* InBr3 adsorbed on α-cristobalite SiO2(101) with 4.9 single silanols per nm², coverage 0.61 per nm², intact: rev-vdW-DF2//r2SCAN+rVV10 (remark: the same calculation in r2SCAN+rVV10 missed its lab check; counts from the monomer, though the vapour can be largely dimers) adsorption energy (negative if bound) -1.04 eV
* EtSH adsorbed on bare C54-TiSi2(001), coverage 0.64 per nm², intact: rev-vdW-DF2 (remark: not checked against measurements; the thin slab distorts; the surface is metastable, as it has a lower form) adsorption energy (negative if bound) -1.17 eV
* atomic Br adsorbed on Si0.5Ge0.5(100)-(2×1), with one H on each dimer atom, adsorbate density 0.82 nm^-2: r2SCAN+rVV10 (remark: not checked against measurements; one random arrangement of the alloy; a bond of the surface opens) adsorption energy (negative if bound) -1.70 eV, adsorption energy (against half a free Br2 molecule) -0.54 eV
* atomic Br adsorbed on Ru(0001), with a quarter layer of O in hcp hollows (2×2), adsorbate density 0.99 nm^-2: RPBE (remark: not checked against measurements) adsorption energy (negative if bound) -2.55 eV, adsorption energy (against half a free Br2 molecule) -1.43 eV
* HNMe2 adsorbed on bare GaAs(110), associative (non-dissociative) adsorption at 0.74 nm⁻²: RPBE-D3//r2SCAN+rVV10 (remark: the same calculation in r2SCAN+rVV10 missed its lab check) adsorption energy (negative if bound) -1.24 eV
* SOCl2 adsorbed on bare CoSi2(111), ending in a Si-Co-Si trilayer, coverage 0.91 per nm², intact: r2SCAN+rVV10 (remark: not checked against measurements; at best metastable, as a reacted form is lower in r2SCAN+rVV10) adsorption energy (negative if bound) -0.83 eV
* RuCp2 adsorbed on a free monolayer of WSe2, associative (non-dissociative) adsorption at 0.66 nm⁻²: RPBE-D3//r2SCAN+rVV10 (remark: not checked against measurements) adsorption energy (negative if bound) -0.58 eV
* HBr on substrate-free graphene, associative (non-dissociative) adsorption at 0.77 nm⁻²: RPBE-D3//r2SCAN+rVV10 (remark: not checked against measurements) adsorption energy (negative if bound) -0.19 eV
* CF2 adsorbed on OH/H2O-terminated GaN(0001), 3 OH and 1 H2O per 4 top Ga atoms, associative (non-dissociative) adsorption at 0.95 nm⁻²: rev-vdW-DF2//r2SCAN+rVV10 (remark: not checked against measurements; the slab has an unscreened polarization field; the surface is metastable, as it has a lower form; at best metastable, as a reacted form is lower in r2SCAN+rVV10) adsorption energy (negative if bound) -0.60 eV
* SiH3(NMe2) adsorbed on a free monolayer of MoS2, with one top S in 16 missing, coverage 0.72 per nm², intact: RPBE-D3//r2SCAN+rVV10 (remark: not checked against measurements) adsorption energy (negative if bound) -0.51 eV
* Al(CH3CH(CH2)CH3)3 adsorbed on Al/Ni-terminated NiAl(110): optB88-vdW//rev-vdW-DF2 (remark: the same calculation in rev-vdW-DF2 missed its lab check; some starts fell apart, so it may be short-lived) adsorption energy (negative if bound) -1.36 eV, formation energy (against Al(s), CH4(g) and H2(g)) 6.21 eV
* acetylacetone (enol) adsorbed on bare β-Si3N4(0001), associative (non-dissociative) adsorption at 0.67 nm⁻²: HSE06-D3//r2SCAN+rVV10 (remark: not checked against measurements; the surface is metastable, as it has a lower form; at best metastable, as a reacted form is lower in r2SCAN+rVV10) adsorption energy (negative if bound) -4.08 eV
* HBr adsorbed on the amorphous Al2O3 surface carrying 7.2 OH per square nanometre, associative (non-dissociative) adsorption at 0.90 nm⁻²: RPBE-D3//r2SCAN+rVV10 (remark: not checked against measurements; one small patch, and a learned potential made the glass; the surface is metastable, as it has a lower form; at best metastable, as a reacted form is lower in r2SCAN+rVV10) adsorption energy (negative if bound) -0.50 eV
* Al(CH3)3 on Al-terminated theta-phase CuAl2(001) with a preadsorbed CH3 density of 4.1 × 10¹⁴ cm⁻², periodic surface cell of 1.46 square nanometres: RPBE//rev-vdW-DF2 (remark: the same calculation in rev-vdW-DF2 missed its lab check on clean surfaces; the surface itself rearranges) adsorption energy (negative if bound) 0.09 eV, change in adsorption energy from the clean surface (positive if weaker) 0.30 eV
* PH3 on an initially clean (110) surface of RuAl, associative (non-dissociative) adsorption at 1.00 nm⁻²: r2SCAN+rVV10 (remark: this method missed its lab check; at best metastable, as a reacted form is lower in r2SCAN+rVV10) adsorption energy (negative if bound) -1.90 eV
* C2H4 on Pt(111): r2SCAN+rVV10//rev-vdW-DF2 (remark: the same calculation in rev-vdW-DF2 missed its lab check) adsorption energy (negative if bound) -1.76 eV, formation energy (against CH4(g) and H2(g)) 0.85 eV
* Al(C2H5)2(acac)* on Al–Rh-terminated RhAl(110), acac: acetylacetonate: optB88-vdW//rev-vdW-DF2 (remark: the same calculation in rev-vdW-DF2 missed its lab check) adsorption energy (negative if bound) -1.69 eV, formation energy (against Al(s), CH4(g), H2O(g) and H2(g)) 4.15 eV
* Si/Ti-terminated Ti5Si3(0001) with adsorbed SiCl4: optB88-vdW//rev-vdW-DF2 (remark: the same calculation in rev-vdW-DF2 missed its lab check; the program warned about an electronic state; some starts fell apart, so it may be short-lived) adsorption energy (negative if bound) -2.35 eV, formation energy (against HCl(g), SiH4(g) and H2(g)) -5.60 eV
* CH3C(CH2)OH on Rh(111): r2SCAN+rVV10//rev-vdW-DF2 (remark: the same calculation in rev-vdW-DF2 missed its lab check; the slab's lower magnetic state isn't used) adsorption energy (negative if bound) -1.64 eV, formation energy (against CH4(g), H2O(g) and H2(g)) 2.08 eV
* RuCp2 adsorbed on Si(100)-(2×1), with one NH2 and one H on each dimer, and every NH2 on the same side of the row, associative (non-dissociative) adsorption at 0.85 nm⁻²: ωB97M-V//r2SCAN+rVV10 (remark: not checked against measurements) adsorption energy (negative if bound) -0.72 eV
* MoBr3 on the Si-terminated (110) surface of Mo3Si: rev-vdW-DF2 (remark: this method missed its lab check) adsorption energy (negative if bound) -4.62 eV, formation energy (against Mo(s), HBr(g) and H2(g)) -3.75 eV
* H2S adsorbed on fluorinated bixbyite In2O3(111), with 10.1 F per nm², coverage 0.56 per nm², intact: ωB97M-V//r2SCAN+rVV10 (remark: not checked against measurements; one of several forms of this termination; a bond of the surface opens) adsorption energy (negative if bound) -1.10 eV
* SiMe3Cl adsorbed on amorphous HfO2 with 6.7 OH per nm², associative (non-dissociative) adsorption at 0.84 nm⁻²: ωB97M-V//r2SCAN+rVV10 (remark: not checked against measurements; one small patch, and a learned potential made the glass) adsorption energy (negative if bound) -0.94 eV
* atomic F adsorbed on fluorinated rutile TiO2(110), with 5.2 terminal F and 5.2 bridging F per nm², coverage 0.87 per nm²: rev-vdW-DF2//r2SCAN+rVV10 (remark: not checked against measurements; depends on the slab's thickness; the surface is metastable, as it has a lower form; a bond of the surface opens) adsorption energy (negative if bound) -2.27 eV, adsorption energy (against half a free F2 molecule) -1.09 eV
* BH2OH on Mo(110): optB88-vdW//rev-vdW-DF2 (remark: the same calculation in rev-vdW-DF2 missed its lab check) adsorption energy (negative if bound) -2.05 eV, formation energy (against BH3(g), H2O(g) and H2(g)) -3.50 eV
* cyclo[CH(SiCl3)CHCHCHCH]/TaSi2(10-12) adsorption system (Si-terminated surface): rev-vdW-DF2 (remark: this method missed its lab check) adsorption energy (negative if bound) -1.30 eV, formation energy (against HCl(g), SiH4(g), CH4(g) and H2(g)) 2.14 eV
* SiH3(NiPr2) adsorbed at the fluorinated (-111) face of monoclinic ZrO2, 18.0 F per square nanometre, associative (non-dissociative) adsorption at 0.75 nm⁻²: HSE06-D3//r2SCAN+rVV10 (remark: not checked against measurements; the surface is metastable, as it has a lower form; a bond of the surface opens) adsorption energy (negative if bound) -1.06 eV
* RuCpEt(CO)2 adsorbed on Co(0001), with a full layer of H in fcc hollows, coverage 1.19 per nm², intact: rev-vdW-DF2 (remark: not checked against measurements) adsorption energy (negative if bound) -0.60 eV
* SiI2(ads) on hex. MoSi2(10-11) (Si-term.): optB88-vdW//rev-vdW-DF2 (remark: the same calculation in rev-vdW-DF2 missed its lab check; the surface itself rearranges) adsorption energy (negative if bound) -2.65 eV, formation energy (against HI(g), SiH4(g) and H2(g)) -2.78 eV
* pyrrole adsorbed on bare NiSi(010), in the setting Pnma, whose b is the shortest axis, associative (non-dissociative) adsorption at 0.89 nm⁻²: rev-vdW-DF2 (remark: not checked against measurements; the thin slab distorts; the surface is metastable, as it has a lower form) adsorption energy (negative if bound) -1.50 eV
* SiHF3 on the Si-terminated (110) surface of Mo5Si3: optB88-vdW//rev-vdW-DF2 (remark: the same calculation in rev-vdW-DF2 missed its lab check; some starts fell apart, so it may be short-lived) adsorption energy (negative if bound) -0.30 eV, formation energy (against HF(g), SiH4(g) and H2(g)) -4.37 eV
* trisilylamine adsorbed on bare amorphous InGaZnO4, associative (non-dissociative) adsorption at 0.86 nm⁻²: rev-vdW-DF2//r2SCAN+rVV10 (remark: not checked against measurements; one small patch, and a learned potential made the glass; at best metastable, as a reacted form is lower in r2SCAN+rVV10) adsorption energy (negative if bound) -1.50 eV